Calculated properties

1. MoWSe6 (space group P4cc): PBE+D3(BJ) (remark: doubtful: the cell and its end members may not have kept one structure) formation energy referenced to the P4/ncc phases of WSe3 and MoSe3 -0.667 meV/atom
2. ordered Mo0.75W0.25Se3 (space group #75): GFN1-xTB (tight binding) (remark: doubtful: the cell and its end members may not have kept one structure) formation energy referenced to the P4/ncc phases of WSe3 and MoSe3 -4.261 meV/atom